Simulation summary

We ran r²SCAN on Hf2Ti3Si4 (P21/c) and found that its mass density is 7.12 g/cm³, its energy relative to competing phases is -71 meV/atom, its cohesive energy Ec is 5.97 eV/atom and its DOS(EF) is 0.53 per eV per atom.